- amorphous SiO2 film surface with an areal OH density of 4.1/nm², reaction [CH3O3S]* + HfCp(NMe2)3 → NMe2* + [CH3O3S]Hf(C5H5)(NMe2)2 (HfCp(NMe2)3 = (cyclopentadienyl)tris(dimethylamido)hafnium) at a full inhibitor layer of methanesulfonic acid (bound by MeSO3H + OH* → CH3SO3* + H2O; 3.4 per nm²), less one molecule per cell,, 1.45 nm² supercell, gas pressure 10 Pa: transition-state theory on rev-vdW-DF2//r2SCAN+rVV10 (remark: not checked against measurements; one patch of a glass that a learned potential made; the slab has a lower form; with estimated vibrations) log10 of the net rate per site in s⁻¹ at 150 °C, ignoring competing reactions -10.1, log10 of the net rate per site in s⁻¹ at 250 °C, ignoring competing reactions -9.5, log10 of the net rate per site in s⁻¹ at 350 °C, ignoring competing reactions -9.0
- tBuOH adsorbed on bare Rh(111), 1.01 intact molecules per nm²: vdW-DF2 (remark: the same calculation in r2SCAN+rVV10 missed its lab check) E_slab+ads − E_slab − E_ads,free -0.65 eV
- non-crystalline Si2N2O, reaction Si-O + HCl → Si-Cl + H-O of one molecule with one Si-O bond, at one 1.63 Å bond selected for low transition-state and product energies, attacked Si coordinated by 3 O and 1 N, leaving O by 2 Si, Si–O–Si angle 120°: PBE0-D3(BJ) on r2SCAN+rVV10 geometries (remark: not checked against measurements; a learned potential made the glass) E(pre-reaction complex) − E(empty glass) − E(free molecule) -0.08 eV
- short-circuited W(110)/Hf0.5Zr0.5O2(001)/W(110) capacitor with a polar Pca2_1 film, t = 8 cation layers, cation-ordered, W (bcc) strained to lattice-match the film, abrupt monodomain model, P = 0 for cubic fluorite, upper interface with La on every outermost cation site and 1/2 V_O per site, P up (toward the upper interface): r2SCAN+rVV10 (remark: not checked against measurements) ratio of the out-of-plane polarization in the middle of the film to that of the bulk 99 %
- free-standing (010) slab of polar orthorhombic (Pca21) HfO2 with 6 cation layers, polar c axis, 1×2 supercell, clean surfaces: r2SCAN on r2SCAN+rVV10 geometries (remark: not checked against measurements) surface energy per unit area (mean of both faces) 2.08 J m⁻², excess energy over the monoclinic bulk crystal (space group P21/c) 631.2 meV per cation, E_rel of the parent crystal (reference: bulk monoclinic P21/c) 61.7 meV per cation, magnitude of the vacuum-level step across the film 0.00 eV
- amorphous InGaZnO4 (cooled at 3 K/ps), In atom (bonded to 5 O; 3.67 Å from the defect) at interstitial H (charge +1; as a hydroxyl; nearest metals Zn at 2.4 Å, Zn at 2.5 Å, In at 2.6 Å, In at 2.8 Å and Ga at 3.3 Å): HSE06 on r2SCAN geometries (remark: such values missed their lab check, which had only other elements; a learned potential made the glass) ¹¹⁵In C_Q 228 MHz
- perovskite-structured BaSnO3, (110) film at -2% biaxial strain, space group Cmmm, pseudocubic axes a ≤ b: r2SCAN+rVV10 (remark: not checked against measurements; functionals give different space groups) lattice parameter a 4.106 Å, unit cell parameter b 4.106 Å, c 4.039 Å, volume per formula unit 68.06 Å^3, mean octahedron–anion–octahedron bond angle 180.0 deg, largest departure of a unit-cell angle from 90° 1.9 deg
- reaction of the OH⁻ anion with Si(NH2)3–CH2SiH3 (model compound for SiCN) that cleaves the Si–C linkage in water, 1 M etchant, 3 more waters treated explicitly, associative channel: ωB97M-V/C-PCM//B3LYP-D4 (remark: this method missed its lab check) Gibbs energy change ΔG for forming the prereaction complex from the separated reactants at 25 °C 36.1 kJ mol⁻¹, free energy of the Si–O bond-forming transition state TS1 relative to the isolated reactants at 25 °C 66.0 kJ mol⁻¹, Gibbs free energy of the intermediate (adduct) relative to the separated reactants at 25 °C 57.0 kJ mol⁻¹, ΔG of TS2 vs. separated reactants (Si–C cleavage + H transfer, 25 °C) 106.5 kJ mol⁻¹, free energy of the product complex with respect to the isolated reactants at 25 °C -74.7 kJ mol⁻¹
- gaseous HfCl3(NHMe)⁻, doublet, anion of: trichloro(methylamido)hafnium: ωB97X-D3(BJ) maximum Cl–Hf–N valence angle 146 deg
- HZO (HfZrO4) [P2_1], Cu interstitial, chemically ordered alloy: DD-RSH-CAM (remark: this charge state isn't settled) minimum Cu–O interatomic distance in charge state -2 2.07 Å, minimum Cu–O interatomic distance in charge state -3 2.07 Å
- YNiGa2 [Cmcm], relaxed using the r2SCAN functional, a the shortest axis and b the longest: LAK + Boltzmann transport with a constant mean free path (remark: not checked against measurements) three-axis average of the transverse orbital MR at a field-mean free path product of 100 T nm 0.98 %, three-axis average of the transverse orbital MR at a field-mean free path product of 1000 T nm 23 %, three-axis-averaged longitudinal orbital magnetoresistance at Bλ = 100 T·nm 0.24 %, three-axis-averaged longitudinal orbital magnetoresistance at Bλ = 1000 T·nm 6.6 %
- dissociative electron attachment to gas-phase C2F3Cl yielding C2F3⁻ + Cl, parent molecule: chlorotrifluoroethylene: PBE0-D3(BJ)//ωB97X-D3(BJ) (remark: not checked against measurements) Eth (thermochemical, 0 K) 2.01 eV